First-principles data

1. Ca2Mg3Ga2 [C2/m]: r2SCAN meta-GGA volume-normalised absorption cross-section of a small spherical particle in water over 400–700 nm 21 μm²/μm³, volume-normalised absorption cross-section of a small spherical particle in water over 700–1350 nm 3.9 μm²/μm³
2. Y2Ir3AlSi4 [P-4m2]: r2SCAN meta-GGA volume-normalised absorption cross-section of a small spherical particle in water over 400–700 nm 20 μm²/μm³, volume-normalised absorption cross-section of a small spherical particle in water over 700–1350 nm 6.2 μm²/μm³
3. Zr3Au2 [P4/mmm]: r2SCAN meta-GGA volume-normalised absorption cross-section of a small spherical particle in water over 400–700 nm 22 μm²/μm³, volume-normalised absorption cross-section of a small spherical particle in water over 700–1350 nm 4.8 μm²/μm³
4. Ni4Pt [I4/m]: r2SCAN meta-GGA volume-normalised absorption cross-section of a small spherical particle in water over 400–700 nm 13 μm²/μm³, volume-normalised absorption cross-section of a small spherical particle in water over 700–1350 nm 3.2 μm²/μm³
5. NdAuGe [P63mc]: r2SCAN meta-GGA volume-normalised absorption cross-section of a small spherical particle in water over 400–700 nm 18 μm²/μm³, volume-normalised absorption cross-section of a small spherical particle in water over 700–1350 nm 2.4 μm²/μm³
6. Y4NiSeS2 [P2/m]: r2SCAN meta-GGA volume-normalised absorption cross-section of a small spherical particle in water over 400–700 nm 21 μm²/μm³, volume-normalised absorption cross-section of a small spherical particle in water over 700–1350 nm 13 μm²/μm³
7. MgPdIn4 [I4/mcm]: r2SCAN meta-GGA volume-normalised absorption cross-section of a small spherical particle in water over 400–700 nm 10 μm²/μm³, volume-normalised absorption cross-section of a small spherical particle in water over 700–1350 nm 3.3 μm²/μm³
8. Y2PdGa6 [P-3m1]: r2SCAN meta-GGA volume-normalised absorption cross-section of a small spherical particle in water over 400–700 nm 13 μm²/μm³, volume-normalised absorption cross-section of a small spherical particle in water over 700–1350 nm 3.9 μm²/μm³
9. MnNi8 [I4/mmm]: r2SCAN meta-GGA volume-normalised absorption cross-section of a small spherical particle in water over 400–700 nm 13 μm²/μm³, volume-normalised absorption cross-section of a small spherical particle in water over 700–1350 nm 4.5 μm²/μm³
10. ordered YIn1.5Ga1.5 [Pmmm]: r2SCAN meta-GGA volume-normalised absorption cross-section of a small spherical particle in water over 400–700 nm 11 μm²/μm³, volume-normalised absorption cross-section of a small spherical particle in water over 700–1350 nm 3.5 μm²/μm³
11. Rh3Al [I4/mmm]: r2SCAN meta-GGA volume-normalised absorption cross-section of a small spherical particle in water over 400–700 nm 9.8 μm²/μm³, volume-normalised absorption cross-section of a small spherical particle in water over 700–1350 nm 2.7 μm²/μm³
12. Ca6Au5Ga [Immm]: r2SCAN meta-GGA volume-normalised absorption cross-section of a small spherical particle in water over 400–700 nm 42 μm²/μm³, volume-normalised absorption cross-section of a small spherical particle in water over 700–1350 nm 2.9 μm²/μm³
13. ZrV4B2 [Cmmm]: r2SCAN meta-GGA volume-normalised absorption cross-section of a small spherical particle in water over 400–700 nm 11 μm²/μm³, volume-normalised absorption cross-section of a small spherical particle in water over 700–1350 nm 5.0 μm²/μm³
14. La2NiPt3Sb4 [P-4m2]: r2SCAN meta-GGA volume-normalised absorption cross-section of a small spherical particle in water over 400–700 nm 17 μm²/μm³, volume-normalised absorption cross-section of a small spherical particle in water over 700–1350 nm 6.8 μm²/μm³
15. CrMn [Pm-3m]: r2SCAN meta-GGA volume-normalised absorption cross-section of a small spherical particle in water over 400–700 nm 11 μm²/μm³, volume-normalised absorption cross-section of a small spherical particle in water over 700–1350 nm 10 μm²/μm³
16. BaZn3Al4 [P4/mmm]: r2SCAN meta-GGA volume-normalised absorption cross-section of a small spherical particle in water over 400–700 nm 10 μm²/μm³, volume-normalised absorption cross-section of a small spherical particle in water over 700–1350 nm 5.7 μm²/μm³